DFT results

crystal; system; method; remark; Ge Bader charge (ground state) [e]; final-state Bader charge of Ge, including the core-hole charge [e]
unpassivated germanium (100) in the p(2×2) tilted-dimer structure; "surface Ge atom (bonded to 3 Ge, and to F of the adsorbate; 0.6 Å below the adsorbate-free surface's top heavy atom) beside reacted XeF2 (split into Xe (with no bond to the surface) and 2 × F (on Ge)), coverage 0.78 per nm²"; r²SCAN on r²SCAN+rVV10 geometries; other products may be lower; 0.66; 0.43